crystal	space group	system	functional	remark	result	experiment
boron nitride (BN)	Fmm2	isolated sheet, 1L	GLLB-SC	-	mean electron mass 1.30 m_e	-
ordered Sc3Ta0.5Nb0.5O7	C2	-	r2SCAN	-	density 4.948 g/cm³; mean distance to the nearest neighbour 2.020 Å; lattice constant a 10.03 Å; lattice constant b 7.241 Å; lattice constant c 7.091 Å; β of the conventional cell 90.08 °	-
SnSiO4	C2221	-	vdW-DF2	-	energy of formation -1.99 eV/atom	-
RbC8	P6/mmm	(10-10) surface, 17.1 Å film	LDA	-	density of states within about 0.2 eV of the Fermi level 0.430 states/eV per atom	-
alpha-cristobalite-like carbon dioxide	P4_12_12	point defect B_{C}, 25% B doping	PBEsol	-	net spin moment of the cell 0.940 μB; largest spin moment on one atom 0.092 μB	-
Ti3CN2	P-3m1	point defect Sn_{Ti} (next to 3 C and 3 N), 1 out of 12	TPSS	doubtful: it includes the strain energy of another functional's geometry	substitution energy 6.21 eV	-
FeB-type zirconium monogermanide(100) surface	-	slab thickness = 14.0 Å	PBE	-	density of states within about 0.2 eV of the Fermi level 0.518 states/eV per atom	-
anatase titania(110) surface	I4_1/amd	slab thickness = 5.4 Å	WC	-	electron affinity 4.44 eV	TiO2 (anatase, I41/amd): electron affinity = 3.9 eV
Fe2Ni3	C2/m	-	PBEsol	-	net moment 1.44 μB/atom	Fe0.4Ni0.6 (alloy, Fm-3m): saturation moment per atom = 1.45 μB
arsenic selenide (As2Se3)	R-3m	isolated sheet, 2 layers thick	PBE+D3(BJ)	-	electron affinity 4.63 eV	-
B2 IrAl	-	point defect Zn_{Al}, 1 out of 16	r2SCAN	-	density of states within about 0.4 eV of the Fermi level 0.163 states/eV per atom	-
Co2TiSnO6	R3	-	MACE-MPA-0 (machine-learned potential)	-	bulk modulus 163 GPa	-
ordered Ta0.5Nb0.5P(110) surface	Pmm2	slab thickness = 8.2 Å	PBEsol	-	mean distance to the nearest neighbour 2.461 Å; distance between the film's outermost nuclei 7.278 Å; shortest distance between two atoms 2.369 Å	-
H-phase Ti2AlC	-	-	WC	-	density of states within about 0.2 eV of the Fermi level 0.345 states/eV per atom	-
In3PAs2(100) surface	Imm2	slab thickness = 4.3 Å	SevenNet-0 (machine-learned potential)	-	surface energy 0.39 J/m2	-
CsRbH2	P4/mmm	-	PW91	-	calculated band gap 2.11 eV	-
AsPN2F4	Cm	point defect Si_{N} (site 1 of 2), 1 out of 6	PBE+D3(BJ)	-	lattice constant a 5.844 Å; lattice constant b 8.714 Å; lattice constant c 5.224 Å; mean distance from the doped site to its 2 nearest neighbours 2.365 Å; change in volume per atom 11.93 %	-
TiMoS2Se2	P-6m2	In substituting for Ti, 1 in 4	GFN1-xTB (tight binding)	doubtful: it relaxed to a cell whose proportions differ from the given one's by over 8%	density of states within about 0.4 eV of the Fermi level 0.605 states/eV per atom	-
ordered Sn0.375Si0.125Ge0.5	P-43m	-	PBE	-	lattice constant a 6.056 Å; density 5.044 g/cm³; mean distance to the nearest neighbour 2.555 Å; mean distance from Ge to its 4 nearest neighbours 2.625 Å	-
CaBi2	-	(001) film, about 9 Å thick, with Ba for the outermost Ca	LDA (VWN)	doubtful	density of states within about 0.2 eV of the Fermi level 0.448 states/eV per atom	-
ScHf2C3	P-3m1	-	PBEsol	-	energy of formation -0.77 eV/atom	-
Y2Ni2BiSb(11-20) surface	R3m	slab thickness = 6.8 Å	PBE	-	mean distance to the nearest neighbour 2.681 Å; distance between the film's outermost nuclei 5.035 Å; shortest distance between two atoms 2.601 Å	-
Li2Pd7Pt5Cd2	I-42m	-	PBEsol	-	density 13.78 g/cm³; mean distance to the nearest neighbour 2.703 Å; lattice constant a 5.502 Å; lattice constant c 15.60 Å; mean distance from Pt to its 12 nearest neighbours 2.745 Å; mean distance from Pd to its 12 nearest neighbours 2.759 Å	-
M'-YTaO4	P2/c	(010) surface, 16.3 Å film	PBE	doubtful: it includes the strain energy of another functional's geometry	surface energy 0.60 J/m2	-